Calculated properties

compound	system	theory	remark	result
a-SiO2 with a surface OH coverage of 4.1 per nm²	reaction [C8H18O3P]* + Mo(CO)6 → [C8H18O3P]Mo(CO)5* + CO at a full inhibitor layer of octylphosphonic acid (bound by OctPO3H2 + OH* → PC8H18O3* + H2O; 4.1 per nm²), less one molecule per cell,, surface cell area 1.45 nm²	r2SCAN+rVV10	an unconfirmed saddle; one patch of a glass that a learned potential made; the reference layer relaxed to a lower form; the slab has a lower form	qB(reacting O, TS) from Bader charge analysis -1.53 e; qB(reacting Mo, TS) from Bader charge analysis 1.48 e; qB(reacting C, TS) from Bader charge analysis 1.12 e
a-HfO2 with 6.7 F/nm²	reaction MoCl5 → MoCl4* + Cl*, surface cell area 1.19 nm²	r2SCAN+rVV10	one patch of a glass that a learned potential made; the slab has a lower form	qB(reacting O, TS) from Bader charge analysis -0.98 e; qB(reacting Hf, TS) from Bader charge analysis 2.72 e; qB(reacting Mo, TS) from Bader charge analysis 2.22 e; qB(reacting Cl, TS) from Bader charge analysis -0.67 e